| Crystal | Case | Functional | Remark | log10 of the surface reaction rate constant relative to the adsorbed state, k in s⁻¹, T = 250 °C |
|---|---|---|---|---|
| amorphous SiO2 surface with an OH density of 4.1 nm⁻² | reaction [C11H19O2]* + Mo(CO)6 → [C11H19O2]Mo(CO)5* + CO at a full inhibitor layer of 2,2,6,6-tetramethyl-3,5-heptanedione (enol) (bound by Hthd + OH* → C11H19O2* + H2O; 1.4 per nm²), less one molecule per cell,, 1.45 nm² slab cell, gas phase at 10 Pa | transition-state theory on optB88-vdW//r2SCAN+rVV10 | not checked against measurements; from a constrained structure, not a true saddle; one patch of a glass that a learned potential made; the slab has a lower form; with estimated vibrations | -14.6 |